Calculated properties

amorphous InGaZnO_x (In/Ga/Zn molar ratio 5/1/6), O atom (neighbours In at 2.05 Å (which has 3 O), In at 2.08 Å (5 O), In at 2.22 Å (6 O); 3.63 Å from the defect) at an O vacancy (charge +1; the missing O was bonded to 2 In and 2 Zn; nearest metals In at 2.0 Å, Zn at 2.1 Å, In at 2.2 Å, Zn at 2.6 Å and Ga at 3.6 Å) by HSE06 on r2SCAN geometries (remark: not checked against measurements; a learned potential made the glass; this form is never the stable one in HSE06) -> contact hyperfine parameter for O-17 -34.0 MHz, smallest-magnitude principal value of the ¹⁷O hyperfine tensor -21.4 MHz, principal ¹⁷O HFCC (middle in magnitude) -22.0 MHz, ¹⁷O hyperfine coupling A$_{zz}$ (largest-magnitude principal value) -58.7 MHz
pristine (0001) facet of α-phase Al$_{2}$O$_{3}$, surface Al atom (bonded to 3 O, and to Cl of the adsorbate; 0.4 Å above the adsorbate-free surface's top heavy atom; one of 3 alike) beside intact adsorbed ZrCl4, surface coverage 0.73 nm⁻² by PBEsol ΔSCF on r2SCAN+rVV10 geometries (remark: its lab check passed, but had no case like this; its calibration, in a metal, may not carry over) -> Al 2p3/2 XPS peak position on a binding-energy scale zeroed at the adsorbate-free surface's vacuum level and calibrated with one measured line 78.92 eV
one Ir atom on free-standing monolayer 1H-MoS2 with a vacancy of one Mo and three of its S neighbours (cut from the upper face) by r2SCAN+rVV10 (remark: not checked against measurements; the top is a crossing of two electronic states; leaving the opening costs more) -> out-of-plane diffusion barrier across the sheet from the top side, from the landing site 0.05 eV, activation energy for passing through the sheet from below, starting from the landing site 0.12 eV
TiH(NH)* → TiH* + NH* on N/Ti-terminated TiN(100) by optB88-vdW//rev-vdW-DF2 (remark: this method puts whole depositions too far uphill) -> reaction energy at infinite separation of the adsorbed species 2.30 eV
reaction TaCpN(CO)* → TaCpN* + CO* on N-terminated ε-TaN(10-11) by harmonic transition-state theory on RPBE//rev-vdW-DF2 -> log10(k$_{f}$/s⁻¹) at 200 °C 6.7, log10(k$_{f}$/s⁻¹) at 300 °C 7.8, log10(k$_{f}$/s⁻¹) at 400 °C 8.6, log10 k$_{b}$ (s⁻¹ per site, unit coverages) at 300 °C 9.8
gas-phase dissociative ionization e⁻ + NbEtCl4 → NbEtCl3 + Cl⁺ + 2 e⁻ by PBE0-D3(BJ)//ωB97X-D3(BJ) (remark: not checked against measurements) -> thermodynamic threshold (T = 0 K) 16.15 eV
the reaction Pt(CH3C(O)CHC(CH2)O)* → Pt* + CH3C(O)CHC(CH2)O* on Pt(111) by optB88-vdW//rev-vdW-DF2 (remark: the same calculation in rev-vdW-DF2 missed its lab check) -> energy barrier for the surface reaction from the adsorbed initial state 1.00 eV
borophosphosilicate glass (BPSG) with 3 B and 2 P atoms per 14 Si atoms (Si$_{28}$B$_{6}$P$_{4}$O$_{75}$ cell), reaction P=O + NH3 → P(NH2)-OH of one molecule with one P=O bond, at one representative 1.45 Å bond, attacked P with P–O bond lengths of 1.45, 1.56, 1.56 and 1.58 Å, double-bonded O bound to 1 P by PBE0-D3(BJ) on r2SCAN+rVV10 geometries (remark: barely checked against measurements; the glass is a bond-switching model; probably about 0.2 eV too low, to judge by coupled cluster on molecules) -> TS energy (relative to the isolated molecule and bare glass) 1.50 eV
gas-phase reaction InH3(OH2) → InH3 + H2O by a collision-limit estimate on ωB97M-V//PBE0-D3(BJ) (remark: not checked against measurements) -> upper-limit estimate of log10(k$_{∞}$ / s⁻¹) at T = 200 °C 10.5, upper-limit estimate of log10(k$_{∞}$ / s⁻¹) at T = 300 °C 11.3, upper-limit estimate of log10(k$_{∞}$ / s⁻¹) at T = 400 °C 11.8
Os (space group P6$_{3}$/mmc), free-standing 1.19 nm thick (10-10) film, atomic layers: 10, termination: Os (both surfaces), as-cut outer layer spacing: 0.79 Å by PBEsol on rescaled r2SCAN geometries (remark: functionals differ widely on its moments) -> maximum atomic magnetic moment 0.00 μB
In-Zn-O in the amorphous phase (In:Zn at. ratio 1:2), H atom (neighbours Zn at 1.74 Å (which has 3 O), Zn at 1.85 Å (4 O), In at 2.04 Å (4 O); nearest O at 2.58 and 2.65 Å) at an O vacancy holding one H (charge 0; as H on metal; the missing O was bonded to 1 In and 2 Zn; nearest metals Zn at 1.8 Å, Zn at 2.0 Å, In at 2.1 Å, In at 3.2 Å and Zn at 3.3 Å) by DFT (r2SCAN) (remark: not checked against measurements; a learned potential made the glass; it may ionize in a larger cell; this form is never the stable one in HSE06) -> isotropic hyperfine constant A$_{iso}$ of ¹H 16.2 MHz, ¹H HFCC (smallest-magnitude principal component) 15.1 MHz, ¹H hyperfine coupling tensor principal component (intermediate in magnitude) 15.5 MHz, principal ¹H hyperfine coupling constant of greatest magnitude 18.2 MHz
α-GeTe (space group R3m), Re on Ge's site by r2SCAN+rVV10 (remark: the spin is unsure) -> Re local moment for q = 0 (PAW sphere) 0.83 μB
amorphous InGaZnO_x (In/Ga/Zn molar ratio 5/1/3), O atom (neighbours Zn at 1.99 Å (which has 4 O), Zn at 1.99 Å (4 O), Ga at 2.05 Å (5 O), In at 2.10 Å (5 O)), quenched structure 3, no defects, broadening of 1 eV, energy axis shifted so the ZnO peak matches experiment by LAK with a full core hole on r2SCAN geometries (remark: such values missed their lab check; a learned potential made the glass) -> rising-edge energy at 0.25 Mb in the O K-edge absorption spectrum 531.85 eV, O K-edge XAS centroid (528–548 eV) 538.75 eV, O K-edge XAS peak position (1st of 3 peaks) 534.1 eV, energy of the 2nd of 3 peaks in the O K-edge XANES 538.1 eV, O K-edge XAS peak energy E$_{peak}$ (3rd of 3) 543.8 eV
Mo(PhEt)2 adsorbed on Mo(111), PhEt: ethylbenzene by detailed balance with unit sticking on r2SCAN+rVV10//rev-vdW-DF2 (remark: the same calculation in rev-vdW-DF2 missed its lab check on binding energies; some starts fell apart, so it may be short-lived) -> common logarithm of the desorption rate coefficient k$_{des}$ in s⁻¹ at 200 °C -8.4, common logarithm of the desorption rate coefficient k$_{des}$ in s⁻¹ at 300 °C -3.8, common logarithm of the desorption rate coefficient k$_{des}$ in s⁻¹ at 400 °C -0.7
amorphous Ta$_{2}$O$_{5}$ film surface with an areal OH density of 4.7/nm², bis(ethylbenzene)molybdenum adsorbed, supercell area 1.27 nm², p$_{gas}$ = 10 Pa by transition-state theory on optB88-vdW//r2SCAN+rVV10 (remark: not checked against measurements; crowded by its periodic images; one patch of a glass that a learned potential made; the slab has a lower form) -> log10 θ$_{eq}$ of the intact molecule at 250 °C, neglecting reactions -0.5
amorphous InGaZnO4 of low density (5.24 g/cm³), O atom (bonded to 2 In and 2 Zn; 2.76 Å from the defect) at an O vacancy holding two H (charge 0; as two H on metals; the missing O was bonded to 2 Ga and 1 Zn; nearest metals Ga at 1.9 Å, Zn at 2.1 Å, Ga at 2.2 Å, In at 3.4 Å and Ga at 3.7 Å) by LAK on r2SCAN geometries (remark: such values missed their lab check; a learned potential made the glass) -> ¹⁷O C_Q -1.74 MHz